First-principles data

LaRh₂Si₂N in I4/mmm, +1.5% (100) biaxial strain | r2SCAN | lattice constant c 11.90 Å | theoretical density 7.140 g/cm^3 | average nearest-neighbor distance ⟨dNN⟩ 2.130 Å | shortest bond length from La to its first coordination sphere 2.848 Å | maximum first-shell La–neighbour separation r_max 2.848 Å | lattice strain Δd/d0 of the (100) planes -1.510 %
TiO₃ in Cmcm | MVS (remark: doubtful) | electron effective mass m* 3.09 m₀
Ta₂Se₅ in Cmmm | r²SCAN+D3(BJ)-ATM | formation energy -0.46 eV per atom
ZrV2S4Se2 in P-3m1, -2.25% biaxial strain in the (0001) plane, other dimensions held | r²SCAN+rVV10 | softest optical mode frequency at q = 0 (negative if unstable) 30.78 cm^-1
Zr₅Ru₃ in P4/mmm | MACE-MPA-0 (machine-learned potential) | stiffness matrix element C44 51.16 GPa | Poisson's ratio νH in the Hill approximation 0.342 | longitudinal sound speed in the polycrystalline material 5.364 km/s | isotropic aggregate VS 2.627 km/s | θD from elastic constants 330.3 K
AlBAsSb in R3m | SevenNet-0 (machine-learned potential) (remark: doubtful: it relaxed to a cell whose proportions differ from the given one's by over 8%) | stiffness matrix element C44 21.69 GPa | Poisson's ratio νH in the Hill approximation 0.385 | empirically estimated Vickers hardness 2.638 GPa | longitudinal sound speed in the polycrystalline material 4.406 km/s | isotropic aggregate VS 1.903 km/s | θD from elastic constants 235.1 K
arsenic selenide in P-3m1, +2.4% (0001) biaxial strain | HSE06+D3 | unit-cell edge length a 3.825 Å | lattice constant c 9.442 Å | theoretical density 5.368 g/cm^3 | average nearest-neighbor distance ⟨dNN⟩ 2.656 Å | shortest bond length from Se to its first coordination sphere 2.621 Å | maximum first-shell Se–neighbour separation r_max 2.796 Å [experiment: unstrained As2Se3 (amorphous): density = 4.62 g/cm³ (290 K)]
Ti2NiAg in P4/mmm | r2SCAN | basal-plane resistivity scaling figure of merit (ρ0λ) 6.157 10⁻¹⁶ Ω m² | ρ0λ along c 9.902 10⁻¹⁶ Ω m²